DFT results

compound; space group; case; method; result
NiIrSi2; Pmn2_1; -; DFT-r2SCAN; mean atomic volume 13.2 Å3/atom
MgGa2GeP4; I-4; -; DFT-HSE06; calculated Eg 1.65 eV
Pt4CuAl; P2_1/m; -; DFT-r2SCAN; mean atomic volume 14.3 Å3/atom
forsterite (magnesium orthosilicate); Pnma; -; TASK; calculated Eg^dir − Eg (TASK) 0.00 eV
cesium strontium bromide; Pnma; (001)-oriented surface; DFT-r2SCAN; surface energy γ 0.24 J m-2
Ba8ZnB6N12; Fd-3m; -; DFT-HSE06; "calculated SOC-corrected band gap 3.17 eV; ρ_calc 4.83 g/cm^3; E_compound − E_competing phases 52 meV/atom"
Ag3Mg2O2(AsO4); Cm; -; DFT-r2SCAN; bulk modulus B 78 GPa
ZnBeSnSiN4; I-4; -; DFT-r2SCAN; calculated Eg 2.64 eV
Ga2Ge2O7; P2_1/c; -; DFT-r2SCAN; bulk modulus B 150 GPa
Ti2CuAuSi2; Immm; -; DFT-r2SCAN; net magnetic moment μ 0.00 μ_B/atom
Mg9Zn2As4Te5; R-3m; -; evGW0; calculated Eg 1.82 eV
Ba11Ga9C60; Amm2; -; r2SCAN+rVV10, for its lowest face; "E_surf 0.24 J m-2; Φ 1.95 eV"
CsZn4Ga3Al2Te3Se9; P1; -; derived from HSE06, and from the study of doping limits (r2SCAN+rVV10, against HSE06's band edges); separation of the n-type and p-type Fermi-level pinning energies 0.57 eV
indium monotelluride; P2/m; -; the study of doping limits (r2SCAN+rVV10, against HSE06's band edges); VBM-referenced Fermi energy at the hole-doping limit -0.13 eV
PdV2F12; P2_1; -; r2SCAN+U+rVV10; net magnetic moment μ 0.00 μ_B/atom
(CO2)(SO2F2); P4_2cm; (112)-oriented surface; r2SCAN+rVV10; surface energy γ 0.13 J m-2